{"compound": "Yb2FeS4", "space_group": "Fd-3m", "method": "HSE06", "remark": "4f moments left out", "maximum atom-resolved spin moment [μ_B]": 3.483}
{"compound": "Ca4 In1 Sb1(101) slab", "space_group": "No. 123", "system": "12.9 Å film", "method": "PBEsol", "CBM depth below vacuum [eV]": 1.13}
{"compound": "Sn1 Yb1 Zn1", "system": "(11-20)-cut slab, about 9 Å thick, with Si for the outermost Sn", "method": "PBEsol", "calculated energy gap [eV]": 0.00}
{"compound": "In5 N1 P4(11-20) slab", "space_group": "No. 160", "system": "4.0 Å film", "method": "r²SCAN+D3(BJ)-ATM", "specific surface energy [J/m2]": 0.60}